First-principles data

compound & space group & theory & result \\
\hline
Li$_2$Sr$_2$PAs & P-6m2, no. 187 & GGA-PBEsol & elastic constant C13 24.10 GPa; elastic constant C33 68.80 GPa; elastic constant C44 38.80 GPa; Poisson's ratio (Hill average) 0.177; longitudinal speed of sound in a polycrystal 5.093 km/s; transverse speed of sound in a polycrystal 3.191 km/s \\
ZnZr$_2$N & R3m, no. 160 & GGA-PBEsol & elastic constant C13 82.22 GPa; elastic constant C33 213.5 GPa; elastic constant C44 55.20 GPa; Drude plasma energy (mean over directions) 3.733 eV; Drude plasma energy (in the basal plane) 3.937 eV; Drude plasma energy (along c) 3.289 eV \\
LaPtSb & P3m1, no. 156 & GGA-PBEsol & elastic constant C13 58.15 GPa; elastic constant C33 100.1 GPa; elastic constant C44 40.11 GPa; Drude plasma energy (mean over directions) 2.896 eV; Drude plasma energy (in the basal plane) 2.935 eV; Drude plasma energy (along c) 2.816 eV \\
Cs$_2$Y$_2$S$_3$Te & P3m1, no. 156 & GGA-PBEsol & elastic constant C13 24.05 GPa; elastic constant C33 80.57 GPa; elastic constant C44 23.77 GPa; Poisson's ratio (Hill average) 0.254; longitudinal speed of sound in a polycrystal 3.982 km/s; transverse speed of sound in a polycrystal 2.287 km/s \\